Simulation summary

As3 Cr2 Ni6 [Pmmn]
functional: PBE
length of lattice vector a: 3.592 Å
lattice parameter b: 13.17 Å
unit-cell edge length c: 5.867 Å